First-principles data

HSEsol run on MgRh2Zn (Fm-3m) finished: computed E_g = 0.00 eV
HSE run on BaTe (#194) finished: computed E_g = 2.05 eV
GGA-PBEsol run on Sn2GePb9 (#156) finished: volume = 38.4 Å³/atom
RPA@r2SCAN run on BaSbH (#160) finished: formation energy per atom = -0.70 eV per atom